Simulation summary

[r2SCAN + spin-orbit coupling] Ga2TiO5 (Cmcm), holes: Seebeck coefficient at 600 K (doping 1e+18 per cm³) = 746 μV/K, Seebeck coefficient at 600 K (doping 1e+19 per cm³) = 548 μV/K, Seebeck coefficient at 600 K (doping 1e+20 per cm³) = 351 μV/K, Seebeck coefficient at 600 K (doping 1e+21 per cm³) = 167 μV/K
[DFT-r2SCAN] cubic Sr6Al7O16 (I-43d, no. 220): vibrational free energy (50 K) = 72 meV/atom, vibrational free energy (100 K) = 70 meV/atom, vibrational free energy (200 K) = 61 meV/atom, vibrational free energy (298 K) = 45 meV/atom, vibrational free energy (600 K) = -40 meV/atom, vibrational free energy (1000 K) = -206 meV/atom
[DFT-r2SCAN] MgCd2O3 (Cmc21): vibrational free energy (50 K) = 56 meV/atom, vibrational free energy (100 K) = 53 meV/atom, vibrational free energy (200 K) = 40 meV/atom, vibrational free energy (298 K) = 19 meV/atom, vibrational free energy (600 K) = -83 meV/atom, vibrational free energy (1000 K) = -275 meV/atom
[DFT-r2SCAN] rhombohedral Ba2LaRuO6 (R-3, no. 148): rms displacement at 298 K (Ba, c) = 0.101 Å, rms displacement at 298 K (Ba, perpendicular to c) = 0.098 Å, rms displacement at 298 K (La, c) = 0.070 Å, rms displacement at 298 K (La, perpendicular to c) = 0.069 Å, rms displacement at 298 K (Ru, c) = 0.058 Å, rms displacement at 298 K (Ru, perpendicular to c) = 0.058 Å